Simulation summary

Q: What does PBEsol on HSE06 geometries give for the point defect Au_Zr in monoclinic ZrO2 (charge 0, spin 1/2, about C1 symmetry, nucleus: Zr with 7 O at 2.06 to 2.25 Å, 4.77 Å from the atom with the most spin) (remark: this charge is never the stable one; the isotropic part lacks core polarization)?
A: The axial ⁹¹Zr hyperfine coupling b (A∥ = a + 2b) is -0.70 MHz.